{"compound": "Pd3In7 (111)", "space_group": "Im-3m, cubic", "system": "In-terminated, with Pd3In3 beneath", "method": "r2SCAN", "outward displacement of the outermost In atoms relative to the slab centre [Å]": -0.36}